PBEsol gives KNa₃N₄Cl₂ (Cm) a bulk modulus B_0 of 24 GPa. r2SCAN predicts that AlInP₂ (Cm) has a density ρ of 3.687 g/cc, an average nearest-neighbor distance ⟨d_NN⟩ of 2.414 Å, a lattice constant a of 14.89 Å, a b of 4.007 Å, a c-axis length of 6.947 Å and an angle β between the conventional lattice vectors a and c of 117.7 °. HSE06 gives Ni5Pb (R32) a net magnetic moment μ of 0.52 μ_B/atom. BEEF-vdW predicts that Rh₅Ni (P4/mmm) has a softest optical mode frequency at q = 0 (negative if unstable) of 94.47 cm^-1. PBEsol predicts that hexagonal perovskite Ba₅Ta₄O₁₅ (under uniaxial strain of -1.6% in the [11̄00] direction) has a softest optical mode frequency at q = 0 (negative if unstable) of 62.93 cm^-1. GFN1-xTB (tight binding) gives SnGe₃C₆ (I4̄m2) an isotropic shear modulus μ (Hill approximation) of 115.3 GPa, an aggregate Young's modulus Y (VRH) of 288.6 GPa, an elastic constant C11 of 369.5 GPa, an elastic constant C12 of 67.29 GPa and an elastic constant C13 of 133.6 GPa. r2SCAN gives wurtzite MgSe (P63mc) (-1% biaxial strain in the (0001) plane) a strain along the (0001) plane normal of 0.893 %. r2SCAN-L gives VPtAl₂ (P4/mmm) a ΔH_f of -0.61 eV atom⁻¹.